Q: What does r2SCAN give for Ag_Cu at the (211) twin boundary in θ-CuAl2 (2.71 solute atoms per nm²) (remark: may include another fault beside the boundary)?
A: The minimum Ag-Cu distance is 2.48 Å, the minimum Ag-Al distance is 2.63 Å, the net atomic charge of the Ag solute from Bader analysis is -1.50 e and the additional expansion perpendicular to the boundary plane vs. the clean boundary is 0.18 Å.